Simulation summary

[SCAN+rVV10] orthorhombic BaUO4 [Pbcm, No. 57], substitutional lead on the barium site, 1 in 4: substitution energy = 4.95 eV
[DFT (LDA)] hexagonal Sc6FeSe2(10-10) surface [P-62m, No. 189], 6.3 Å film: work function = 3.18 eV
[HSE03] Sr2NiCu3Si2 [P3m1], (11-20) surface, 4.1 Å film: calculated band gap = 0.00 eV
[MS1] tetragonal Pd5Ag(101) surface [P4/mmm, No. 123], 10.7 Å film: density of states within about 0.2 eV of the Fermi level = 1.460 states/eV per atom